First-principles data

* tetragonal lead tungstate: LAK C33 101 GPa, C44 26.5 GPa, C66 40.2 GPa
* Ti2CS (P63/mmc): LDA C33 401 GPa, C44 192 GPa, C66 131 GPa